Computed values

Within r2SCAN meta-GGA, CaLaNiFeO6 [Pc, No. 7] is found to have a highest Γ-point phonon frequency without LO–TO splitting of 575 1/cm.

Sr2RhC2 (strontium rhodium carbide) [P-3m1, No. 164] was studied in r2SCAN meta-GGA, where its highest Γ-point phonon frequency without LO–TO splitting equals 1575 1/cm.

intermetallic Zr2Fe3Al [P6_3/mmc, No. 194] was studied in r2SCAN meta-GGA, where its highest Γ-point phonon frequency without LO–TO splitting equals 367 1/cm.

Sr4Nb5O15 (strontium niobium oxide) [C2/m, No. 12] was studied in r2SCAN meta-GGA, where its highest Γ-point phonon frequency without LO–TO splitting equals 754 1/cm.

BaSrZrNbO6 [F-43m, No. 216] was studied in r2SCAN meta-GGA, where its highest Γ-point phonon frequency without LO–TO splitting equals 777 1/cm.